First-principles data

We ran rev-vdW-DF2//r2SCAN+rVV10 on the reaction HBr(g) → HBr(surface, split or whole) on (010) surface of α-MoO3 with 7.0 HBr per nm² adsorbed on the clean surface (cell area 1.29 nm²) (remark: not checked against measurements; a rebuilt layer, which a real surface needn't reach; the slab may be too thin) and found that its cumulative average reaction energy up to this coverage, starting from zero is -0.49 eV and its mean ΔE_rxn from 5.4 nm⁻² up to this coverage is -0.76 eV.
We ran r²SCAN on migration of the Au interstitial in bixbyite Y2O3 (path: the lowest for long-range travel, charge -1) (remark: not checked against measurements) and found that its migration energy is 1.59 eV.